First-principles data

## SiBr3CH3 on (131)-oriented C54 TiSi2 with a mixed Si/Ti terminating layer (crystal axes chosen so that a < b < c)
r2SCAN+rVV10//rev-vdW-DF2 results
remark: the same calculation in rev-vdW-DF2 missed its lab check on binding energies
harmonic free energy of adsorption at 10 Pa and 200 °C: 0.09 eV
harmonic free energy of adsorption at 10 Pa and 300 °C: 0.35 eV
harmonic free energy of adsorption at 10 Pa and 400 °C: 0.60 eV

## zinc blende GaAs, migration of the silicon interstitial, path: the lowest for long-range travel, charge +2
r2SCAN results
remark: this method missed its lab check
lowest principal value of the elastic dipole difference, saddle point minus orientation-averaged ground state (positive = expansive): -7.5 eV
intermediate principal component of the activation elastic dipole, saddle point minus orientation-averaged ground state (positive if it expands the crystal): -1.1 eV
largest principal value of the saddle-point elastic dipole tensor relative to the orientationally averaged ground-state dipole tensor (positive for lattice expansion): 14.8 eV

## amorphous Ga-Zn oxide (Ga:Zn = 5:1), Ga atom (bonded to 4 O; 3.01 Å from the defect) at an O vacancy holding one H (charge -1; as H on metal; the missing O was bonded to 2 Ga and 2 Zn; nearest metals Ga at 1.4 Å, Ga at 1.7 Å, Ga at 2.1 Å, Ga at 3.0 Å and Ga at 3.6 Å)
LAK on r2SCAN geometries results
remark: such values missed their lab check; a learned potential made the glass; metals trap two of the electrons, and in HSE06 such forms are almost never as stable as charge +1
⁷¹Ga quadrupolar coupling constant C_Q: -11.7 MHz

## bare α-Al2O3 (0001) substrate, Si atom (bonded to 4 F, and to O of the surface) of intact adsorbed SiF4, at a coverage of 0.73/nm²
HSE06 ΔSCF on r2SCAN+rVV10 geometries results
remark: not checked against measurements; partly dissociated, with a bond stretched by over 18%; a bond of the surface opens
silicon 2p3/2 core-electron binding energy shift (ΔCEBE) from Si bonded to 4 F in gaseous SiF4: -1.95 eV

## L21 Cu2HfAl
LAK results
remark: not checked against measurements
Sharvin conductance per unit area through the (001) plane: 0.582 ×10¹⁵ S/m²
Sharvin conductance per unit area through the (110) plane: 0.624 ×10¹⁵ S/m²
Sharvin conductance per unit area through the (111) plane: 0.669 ×10¹⁵ S/m²
ballistic conductance per area, mean over all planes: 0.630 ×10¹⁵ S/m²

## the gas-phase dissociative electron attachment e⁻ + TeHBr → TeH + Br⁻
PBE0-D3(BJ)//ωB97X-D3(BJ) results
remark: not checked against measurements
thermochemical threshold at 0 K: -1.17 eV

## amorphous indium gallium zinc oxide with an atomic ratio of In:Ga:Zn = 3:1:2, O atom (bonded to 3 In and 1 Zn at 1.99 to 2.18 Å), melt-quench model no. 5, without defects
LAK on r2SCAN geometries results
remark: such values missed their lab check; a learned potential made the glass; the sign means little, as η is near 1
¹⁷O C_Q: 1.37 MHz

## 2H-WSe2 (P63/mmc) doped on the W site to Nb/(Nb + W) = 12.5% (2.0×10²¹ cm⁻³), layered bulk, neutral dopants in a periodic supercell, undoped r2SCAN+rVV10 lattice parameters, without SOC
r2SCAN on r2SCAN+rVV10 geometries results
remark: not checked against measurements
number of mobile holes per impurity atom: 1

## F-adsorbed Si(100) (θ = 16.9 F/nm², clean starting surface: p(2×2), buckled dimers), 1.18 nm² slab cell
HSE06//r2SCAN+rVV10 results
remark: a rebuilt layer, which a real surface needn't reach; r2SCAN+rVV10 missed its lab check on level shifts
highest occupied state of the slab relative to the vacuum level: -7.25 eV
CBM of the slab vs. vacuum: -5.22 eV

## β-Si3N4(0001) with 6.0 NH2 and 6.0 NH per nm², band of the skeletal bend at N bonded to two C and Hf (mixed with the skeletal bend at Hf bonded to five N; 3 modes per cell) at the reacting site after the step N-H* + Hf(NEtMe)4 → N-Hf(NEtMe)3* + HNEtMe, 1.5 nm² cell
r2SCAN+rVV10 results
remark: not checked against measurements; the product may have lower forms
IR band intensity per simulation cell (electric field along the surface normal): 4.2 km/mol

## bare Ru(0001), reaction butanal → C4H7O* + H* (by C-H scission), 1.01 nm² cell, gas at 10 Pa
transition-state theory on rev-vdW-DF2//r2SCAN+rVV10 results
remark: this method missed its lab check on sticking probabilities; assumes that the H is carried off
log10 of the net rate per site in s⁻¹ at 150 °C, ignoring competing reactions: 4.5
log10 of the net rate per site in s⁻¹ at 250 °C, ignoring competing reactions: 4.4
log10 of the net rate per site in s⁻¹ at 350 °C, ignoring competing reactions: 4.4
log10 of the net rate per site in s⁻¹ at 450 °C, ignoring competing reactions: 4.4

## Si-terminated TiSi(210) (lattice constants b < c < a) with adsorbed TiBr4
optB88-vdW//rev-vdW-DF2 results
remark: the same calculation in rev-vdW-DF2 missed its lab check
adsorbate binding energy (negative = attractive): -2.49 eV
energy of formation from Ti(s), HBr(g) and H2(g): -7.65 eV

## gas-phase dissociative ionization e⁻ + iPr-amd → (CH3)2CHNC(CH3)N + iPr⁺ + 2 e⁻, parent molecule: the neutral radical of the N,N'-diisopropylacetamidinato ligand
PBE0-D3(BJ)//ωB97X-D3(BJ) results
remark: not checked against measurements
thermochemical threshold at 0 K: 10.40 eV

## rock-salt AlN co-doped with 12.5 at.% Ca and 12.5 at.% Ge (cation basis), zero external stress, random alloy modelled by one Al36Ca6Ge6N48 SQS
r2SCAN+rVV10 results
volume per cation: 18.13 Å³

## 4H-SiC, titanium-vacancy pair (Ti_Si–Vac_C), 4H polytype, charge -1, spin 1/2, on the hexagonal site of C and the quasi-cubic site of Si, about Cs symmetry, nucleus: Ti with 3 C at 2.07 to 2.19 Å and 1 Si at 2.63 Å, part of the defect and with the most spin
r2SCAN on HSE06 geometries results
remark: not checked against measurements
quadrupole coupling constant eQV_zz/h for titanium-47: -5.86 MHz

## a-InGaZnO4 (low density, 4.75 g/cc), In atom (bonded to 4 O; to 5 O without the defect; 3.25 Å from the defect) at an O vacancy (charge +2; the missing O was bonded to 2 In and 1 Ga; nearest metals In at 2.2 Å, Ga at 2.3 Å, Zn at 2.8 Å and In at 3.3 Å)
r2SCAN results
remark: such values missed their lab check, which had only other elements; a learned potential made the glass; includes a lasting rearrangement of the glass
C_Q(¹¹⁵In): 225 MHz
electric-field-gradient (EFG) asymmetry η: 0.60

## (101)-oriented alpha-cristobalite SiO2 with 4.9 Q3 Si-OH surface sites per nm², gain peak (mostly the O-H stretch of hydrogen-bonded OH bonded to Si; the higher in wavenumber of 2 such) in the infrared difference spectrum (after less before, reacting groups only, field normal to the surface, 20 cm-1 line width) of the step O-H* + Hf(MeCp)2Me(OMe) → O-Hf(MeCp)2(OMe)* + CH4, 1.6 nm² per periodic cell
r2SCAN+rVV10 results
remark: not checked against measurements; the product may have lower forms
integrated absorption intensity A gained per cell, as for one IR line of equal height: 310 km/mol

## Cu2O(100) surface bearing 5.6 bridging OH groups per nm², representing the native oxide of copper, reaction O-[C4H12NSi]* + MoCl5 → O-MoCl4* + [C4H12NSi]Cl at a full inhibitor layer of bis(dimethylamino)dimethylsilane (bound by SiMe2(NMe2)2 + H* → SiC4H12N* + C2H7N; 1.4 per nm²), less one molecule per cell,, in-plane cell area 1.43 nm²
HSE06-D3(BJ)//r2SCAN+rVV10 results
remark: not checked against measurements
transition-state energy referenced to the reactants at infinite separation: 0.27 eV

## Ca/Ti co-substituted wurtzite AlN with cation-site fractions of 8.33% Ca and 8.33% Ti, (0001) film, εxx = εyy = -2%, single SQS cell (Al40Ca4Ti4N48)
LDA results
remark: not checked against measurements
unit-cell parameter a: 3.099 angstrom
unit-cell parameter c: 5.058 angstrom

## Ga2O3 in the amorphous state, H atom (neighbours Ga at 1.65 Å (which has 4 O), Ga at 1.70 Å (4 O); nearest O at 2.35 and 2.46 Å) at an O vacancy holding one H (charge 0; as H on metal; the missing O was bonded to 3 Ga; nearest metals Ga at 1.7 Å, Ga at 1.8 Å, Ga at 2.4 Å, Ga at 3.0 Å and Ga at 3.2 Å)
r2SCAN results
remark: a learned potential made the glass; this form is never the stable one in HSE06
site-projected s spin magnetisation (PAW sphere): 0.000 electrons

## gaseous TiCl(OMe), name: chloro(methoxo)titanium
PBE0-D3(BJ)//ωB97X-D3(BJ) results
remark: not checked against measurements
vertical IE: 7.40 eV
adiabatic IP: 7.13 eV
vertical electron affinity EA_v: 0.67 eV
EA (adiabatic): 0.70 eV
VDE (anion): 0.73 eV

## wurtzite-structure AlN with 33.3% of its cation sites occupied by Sc, zero external stress, random alloy modelled by one Al32Sc16N48 SQS
LDA results
static k value perpendicular to the c-axis at fixed strain: 9.78
static dielectric tensor component ε33 at fixed strain: 13.76

## Al3Sc (L12, Cu3Au structure type), Σ5 (210)[001] symmetric tilt GB, P on Al site, Al-site substitution, d = 2.9 Å from the GB plane, GB area per solute 1.12 nm²
r2SCAN results
remark: not checked against measurements
solute segregation energy, referenced to a substitutional site in bulk Al3Sc (negative values favour segregation): -0.13 eV

## Ta3N5 (space group #63), phosphorus atom occupying a nitrogen lattice site, 8f site, 4-fold Ta coordination, ⟨d⟩ = 2.12 Å
HSE06 results
charge-state transition level (+4/0) referenced to the VBM: 1.82 eV
charge-state transition level (+4/0) under the CBM: 0.45 eV